At the MACE-MPA-0 (machine-learned potential) level, Zn7S3Te2Se2 [Imm2] shows a mean atomic volume of 24 Å³/atom.
At the PBEsol level, SrMn2F6 (strontium manganese fluoride) [P-31m] shows a mean atomic volume of 15 Å³/atom.
At the MACE-MPA-0 (machine-learned potential) level, ZnSc4SeS2 [P2/m] shows a mean atomic volume of 19 Å³/atom.
At the r2SCAN level, HfAuAg intermetallic [P4/nmm] shows a mean atomic volume of 19 Å³/atom.